BiSbSc₂Se₄Te₂ (Cm)
functional: r2SCAN+D3(BJ)
crystal density: 5.927 g/cm3
mean nearest-neighbour distance: 2.794 Å
unit-cell parameter a: 20.99 Å
length of lattice vector b: 4.026 Å
lattice parameter c: 6.972 Å
conventional unit cell angle β: 109.4 °

As₂AuGe (C2/m), +1.5% biaxial strain in the (010) plane
functional: r2SCAN
lowest optical phonon frequency at Γ (imaginary shown as negative): 15.91 cm^-1

Al₂O₆Sr₃ (I4/mmm), -0.8% biaxial strain in the (001) plane
functional: rigid-ion Morse (force field)
E_strained − E_unstrained: 1.456 meV/atom
avg. in-plane stress (+ = tension): -2.265 GPa

AlCuRh₂ (P4/mmm)
functional: TM
DOS near EF (about ±0.2 eV): 0.991 states/eV per atom
mean Fermi velocity ⟨vF⟩: 2.748 10⁵ m/s